formula  space group  system  theory  result
Ca3B2O6(10-11)  R-3c  outermost layer O, subsurface CaBO  DFT (r2SCAN)  shift of the outer O atoms toward the vacuum, relative to the slab midplane -0.95 Å
Zr2MgO5(100)  Cmcm  outermost layer Zr2MgO5, subsurface Zr2MgO5  DFT (r2SCAN)  shift of the outer Mg atoms toward the vacuum, relative to the slab midplane -0.20 Å; shift of the outer Zr atoms toward the vacuum, relative to the slab midplane -0.07 Å
stannite CdAg2GeSe4(001)  -  outermost layer a half layer of Ag, subsurface 2 Se  r²SCAN+rVV10  shift of the outer Ag atoms toward the vacuum, relative to the slab midplane -1.29 Å
BaRbPS4(101)  Pnma  outermost layer Rb, subsurface 2 S  r²SCAN+rVV10  shift of the outer Rb atoms toward the vacuum, relative to the slab midplane 0.01 Å